DFT results

Formula & Symmetry & Case & Functional & Remark & Electron affinity [eV] \\
\hline
Ag2TeI4 & I4/m & (101) surface, 11.0 Å film & DFT-LDA & - & 4.18 \\
MnZnF4(010) & P21/c, No. 14 & film thickness 7.2 Å & r2SCAN meta-GGA & not the ground state & 4.02 \\
Cd3Zn2S2Te3(100) & Imm2, No. 44 & film thickness 4.3 Å & DFT-LDA & - & 4.05 \\
PbZrF6 & - & (110) surface slab, ≈9 Å thick, F → H substitution at the outermost F sites & r2SCAN meta-GGA & - & 2.91 \\
TiBr2 & C2/m, No. 12 & 2D sheet, 3-layer slab & r2SCAN+D3(BJ) & - & 4.23 \\
InAlBSb3 & Imm2 & (010) surface, 4.2 Å film & HISS & doubtful: this k-mesh is coarse for a metal & 3.74 \\
Sn2O3 & - & sheet & rev-vdW-DF2 & - & 3.58 \\
MgZn4S4Se & Imm2 & (100) surface, 3.9 Å film & HSE06 hybrid DFT & - & 2.92 \\
perovskite ZnGeO3(100) & Pnma, No. 62 & film thickness 7.6 Å & HSE12s & - & 4.31 \\
TeAsI & P21/m, No. 11 & 2D sheet, 4-layer slab & DFT-LDA & - & 4.48 \\
Rb2Li2PbO4(010) & C2/m, No. 12 & film thickness 6.9 Å & HISS & - & 2.62 \\
scheelite-type BaMoO4 & I41/a & (001) surface, 9.5 Å film & r2SCAN meta-GGA & - & 2.78 \\